LAK predicts that NiHfGe2 (space group Pmn21) (remark: doubtful: it includes the strain energy of another functional's geometry) has an energy of formation of -0.20 eV per atom. PET-OMat-S (machine-learned potential) predicts that MoAs (molybdenum monoarsenide) (space group P63/mmc) has an energy of formation of -0.19 eV per atom. GGA-PBE gives CdMnO2 (space group R-3m) (remark: not the ground state) an energy of formation of -1.14 eV per atom. r2SCAN meta-GGA gives BiSnPdAu (space group P3m1) an energy of formation of -0.24 eV per atom. SevenNet-0 (machine-learned potential) gives TiZrCrN3 (space group I4mm) an energy of formation of -1.25 eV per atom. SevenNet-0 (machine-learned potential) gives Al2GaP2As (space group Cm) an energy of formation of -0.53 eV per atom. GGA-PBEsol gives RuHfSr2O6 (space group P4/mcc) (remark: doubtful: it includes the strain energy of another functional's geometry) an energy of formation of -2.66 eV per atom. r²SCAN+D3(BJ) predicts that CO2 (carbon dioxide) (space group I-4m2) (remark: doubtful: it includes the strain energy of another functional's geometry) has an energy of formation of -1.00 eV per atom. PBE+U gives CoNaKF5 (space group C2/m) an energy of formation of -2.65 eV per atom. PBE+D3(BJ) predicts that MoZrSe2Te2 (space group Pm) has an energy of formation of -0.62 eV per atom. LAK gives ordered Ga0.5Al0.5P (space group Cm) (Cm order with 50% unlike pairs) (remark: doubtful: it includes the strain energy of another functional's geometry) an energy of formation of -0.66 eV per atom. DFT-LDA predicts that TiZrBa2O6 (space group Fm-3m) has an energy of formation of -3.62 eV per atom.